Q: What does r2SCAN+rVV10 give for PF5 in P63/mmc?
A: The gap slope with pressure is 73.8 meV/GPa, the calculated gap slope with log volume is -1.10 eV, the calculated least direct gap slope with log volume is -1.10 eV and the hydrostatic bulk modulus is 15.0 GPa.